Simulation summary

DFT (r2SCAN) gives amorphous Zr0.5Al0.19N0.31 (remark: a learned potential made the glass; this method failed its lab check) a total thermal conductivity k (100 K) of 1.25 W/m-K, a total thermal conductivity k (150 K) of 1.75 W/m-K, a total thermal conductivity k (200 K) of 2.21 W/m-K, a total thermal conductivity k (250 K) of 2.65 W/m-K, a total thermal conductivity k (400 K) of 3.97 W/m-K and a total thermal conductivity k (500 K) of 4.89 W/m-K.